Simulation summary

r2SCAN gives PdRhIn2 (space group P4/mmm, #123) a resistivity–mean free path product in the basal plane of 13.09 10⁻¹⁶ Ω m² and a c-axis resistivity scaling figure of merit (ρ0λ) of 8.725 10⁻¹⁶ Ω m².
r2SCAN gives HfNb2Al (space group P4/mmm, #123) a resistivity–mean free path product in the basal plane of 12.40 10⁻¹⁶ Ω m² and a c-axis resistivity scaling figure of merit (ρ0λ) of 9.764 10⁻¹⁶ Ω m².
PBEsol gives MoPt4 (space group I4/m, #87) a resistivity–mean free path product in the basal plane of 11.84 10⁻¹⁶ Ω m², a c-axis resistivity scaling figure of merit (ρ0λ) of 12.04 10⁻¹⁶ Ω m², a Hill-averaged Poisson ratio of 0.313, a longitudinal wave speed cL in a polycrystal of 4.905 km s⁻¹, a S-wave velocity of the polycrystalline material of 2.561 km s⁻¹ and a θD from the mean sound velocity of 346.3 K.
PBEsol gives La2NiZnC (space group P4/mmm, #123) a resistivity–mean free path product in the basal plane of 18.04 10⁻¹⁶ Ω m², a c-axis resistivity scaling figure of merit (ρ0λ) of 8.056 10⁻¹⁶ Ω m², a Hill-averaged Poisson ratio of 0.313, a longitudinal wave speed cL in a polycrystal of 4.527 km s⁻¹, a S-wave velocity of the polycrystalline material of 2.362 km s⁻¹ and a θD from the mean sound velocity of 288.1 K.